Simulation summary

At the optB88-vdW level, a neutral sulfur monovacancy (V<sub>S</sub>) in platinum disulphide (P-3m1) (supercell size: 27 atoms, chemical potential limit: S-rich) (remark: doubtful: it includes the strain energy of another functional's geometry) shows an energy of formation of 2.0 eV.
According to PET-OMat-S (machine-learned potential), a neutral titanium monovacancy (V<sub>Ti</sub>) (site 1 of 2) in HfTi<sub>4</sub>N<sub>5</sub> (C2/m) (30-atom cell, μ<sub>i</sub> = μ<sub>i</sub>(pure element)) has an energy of formation of 2.9 eV.
According to PBEsol, the neutral magnesium self-interstitial (Mg<sub>i</sub>) in orthorhombic magnesium silicon nitride (32-atom cell, μ<sub>i</sub> = μ<sub>i</sub>(pure element)) has an energy of formation of 7.3 eV.
According to r²SCAN, neutral silicon on the carbon site (Si<sub>C</sub>) (site 2 of 2) in Si<sub>6</sub>GeC<sub>5</sub> (P31m) (36-atom cell, μ<sub>i</sub> = μ<sub>i</sub>(pure element)) has an energy of formation of 2.3 eV.
According to PBE, a neutral aluminum monovacancy (V<sub>Al</sub>) (site 2 of 4) in InAl<sub>4</sub>Sb<sub>5</sub> (Cm) (30-atom cell, μ<sub>i</sub> = μ<sub>i</sub>(pure element)) (remark: doubtful) has an energy of formation of 2.5 eV.
According to PBEsol, a neutral Ti vacancy in tetragonal PbTiO3 (P4mm) (30-atom cell, from the pure elements) has an energy of formation of 13.3 eV.
At the PBE level, a neutral hafnium monovacancy (V<sub>Hf</sub>) (site 1 of 2) in Hf<sub>3</sub>ZrO<sub>8</sub> (Amm2) (24-atom cell, μ<sub>i</sub> = μ<sub>i</sub>(pure element)) (remark: doubtful: it includes the strain energy of another functional's geometry) shows an energy of formation of 17.1 eV.
According to PBE, a neutral silicon monovacancy (V<sub>Si</sub>) in Ge<sub>3</sub>Si<sub>3</sub>N<sub>8</sub> (P-6) (28-atom cell, μ<sub>i</sub> = μ<sub>i</sub>(pure element)) has an energy of formation of 11.2 eV.
According to PBE+D3(BJ), a neutral aluminum monovacancy (V<sub>Al</sub>) (site 2 of 3) in GaAl<sub>3</sub>N<sub>4</sub> (P3m1) (32-atom cell, μ<sub>i</sub> = μ<sub>i</sub>(pure element)) (remark: doubtful: it includes the strain energy of another functional's geometry) has an energy of formation of 9.7 eV.
According to PBE, neutral antimony on the arsenic site (Sb<sub>As</sub>) in Ga<sub>3</sub>AsSb<sub>2</sub> (P3m1) (24-atom cell, μ<sub>i</sub> = μ<sub>i</sub>(pure element)) has an energy of formation of 0.2 eV.
At the PET-OMat-S (machine-learned potential) level, neutral gallium on the aluminum site (Ga<sub>Al</sub>) in ScGaAlN<sub>3</sub> (Imm2) (30-atom cell, μ<sub>i</sub> = μ<sub>i</sub>(pure element)) shows an energy of formation of 2.3 eV.
According to SevenNet-0 (machine-learned potential), neutral germanium on the silicon site (Ge<sub>Si</sub>) (site 1 of 2) in SnSi<sub>2</sub>Ge<sub>3</sub> (P3m1) (24-atom cell, μ<sub>i</sub> = μ<sub>i</sub>(pure element)) has an energy of formation of 0.0 eV.
At the PBE level, a neutral O interstitial in rutile-type ZrO2 (P42/mnm) (24-atom cell, Zr-rich) shows an energy of formation of 6.4 eV.
At the MACE-MPA-0 (machine-learned potential) level, neutral silicon on the germanium site (Si<sub>Ge</sub>) in SnGe<sub>2</sub>Si<sub>3</sub>N<sub>8</sub> (C2) (28-atom cell, μ<sub>i</sub> = μ<sub>i</sub>(pure element)) shows an energy of formation of -2.2 eV.
At the SevenNet-l3i5 (machine-learned potential) level, a neutral zirconium monovacancy (V<sub>Zr</sub>) (site 2 of 2) in HfZr<sub>3</sub>O<sub>8</sub> (Amm2) (24-atom cell, μ<sub>i</sub> = μ<sub>i</sub>(pure element)) shows an energy of formation of 15.6 eV.
At the SevenNet-0+D3(BJ) (machine-learned potential) level, neutral arsenic on the phosphorus site (As<sub>P</sub>) (site 1 of 2) in Al<sub>5</sub>P<sub>2</sub>As<sub>3</sub> (R3m) (40-atom cell, μ<sub>i</sub> = μ<sub>i</sub>(pure element)) shows an energy of formation of 0.3 eV.